{"formula": "trigonal SrGeTeO₆", "sg": "P3̄1c", "xc": "r²SCAN", "strongest infrared line [cm-1]": 527, "strongest infrared line's intensity [km/mol]": 2174, "total infrared intensity [km/mol]": 5324, "highest polar longitudinal frequency [cm-1]": 740}
{"formula": "orthorhombic SrCuScSeS₂", "sg": "Cmcm", "xc": "r²SCAN", "strongest infrared line [cm-1]": 185, "strongest infrared line's intensity [km/mol]": 937, "total infrared intensity [km/mol]": 2661, "highest polar longitudinal frequency [cm-1]": 327}
{"formula": "type-II clathrate Si", "sg": "Fd-3m", "xc": "r²SCAN", "strongest infrared line [cm-1]": 272, "strongest infrared line's intensity [km/mol]": 0.36, "total infrared intensity [km/mol]": 0.77, "highest polar longitudinal frequency [cm-1]": 477, "experiment": "Si (diamond, Fd-3m): zone-centre LO phonon 520 cm⁻¹ (degenerate with TO, Raman)"}
{"formula": "rhombohedral NaVSe₂", "sg": "R3̄m", "xc": "r²SCAN+U and HSE06", "strongest infrared line [cm-1]": 184, "strongest infrared line's intensity [km/mol]": 1309, "total infrared intensity [km/mol]": 1516, "highest polar longitudinal frequency [cm-1]": 292}